matlockite-type BiOI, 2D form, 1-layer-thick film by PBE+D3(BJ) -> ionisation energy 6.26 eV
Li₂ZrN₂ (space group No. 164), (101̄1) facet, 10.0 Å thick film by r2SCAN -> ionisation energy 3.57 eV
Ge₄NF₄Cl (space group No. 8), 2D form, 1-layer-thick film by HSE06@PBE (remark: doubtful) -> ionisation energy 5.98 eV
Bi2O2Se (space group I4/mmm), (100) surface, 3.9 Å film by PBE0 -> ionisation energy 5.78 eV [measured: Bi2O2Se (I4/mmm): ionisation energy 5.1 eV (n-type, valence band level)]
Bi₂Se₃ (space group No. 62), (010) facet, 8.2 Å thick film by HSE06@PBE -> ionisation energy 5.86 eV
MgC2 (space group I4/mmm), (001) surface, 5.6 Å film by HSE06@PBE -> ionisation energy 7.74 eV
KTiS₂ (space group No. 166), (112̄0) facet, 5.5 Å thick film by PBE -> ionisation energy 3.10 eV
SnS₂, neutral missing S atom in a sheet, 36-atom simulation cell by HSE06 -> ionisation energy 6.24 eV
YScInN3 (space group P3m1), (11-20) surface, 6.7 Å film by PBE -> ionisation energy 3.80 eV
In₂CS (space group No. 160), (112̄0) facet, 5.7 Å thick film by PBE -> ionisation energy 4.73 eV
InGa₅P₃As₃ (space group No. 157), (101̄0) facet, 12.0 Å thick film by PBE -> ionisation energy 5.15 eV
ZrSn₂S₆ (space group No. 12), 2D form, 1-layer-thick film by PBE+D3(BJ) -> ionisation energy 6.59 eV